| formula | system | theory | remark | average Si-F bonding distance, added atoms to substrate atoms [Å] | average Ti-F bonding distance, added atoms to substrate atoms [Å] |
|---|---|---|---|---|---|
| C54 TiSi2(001) with 8.3 F atoms per nm², deposited at random and annealed | mean of 2 samples, 157 Å² surface cell, with a the shortest axis and c the longest | r2SCAN meta-GGA | the bare face reconstructs in this cell | 1.66 | 1.92 |